calcium magnesium zinc silicide Ca$_2$MgZn$_4$Si$_3$ (P$\bar{4}$m2) by DFT (r2SCAN) => shear modulus 51.2 GPa, Young's modulus 124 GPa, Poisson ratio 0.21, density 4.06 g/cm³, hydrostatic bulk modulus 70.3 GPa, universal anisotropy index 0.06